Compound & Symmetry & System & Theory & Result \\
\hline
TiCsO$_6$I & P312 & -3% biaxial strain in the (0001) plane & GGA-PBEsol & strain energy 20.52 meV per atom; average in-plane stress (tensile positive) -6.476 GPa \\
ZrBa$_6$Se$_8$ & Fm$\bar{3}$m & - & r²SCAN & mass density 4.631 g/cm3; average nearest-neighbor distance ⟨d$_{NN}$⟩ 3.030 angstrom; lattice parameter a 13.04 angstrom; mean distance between the barium site and the 6 closest atoms 3.286 angstrom \\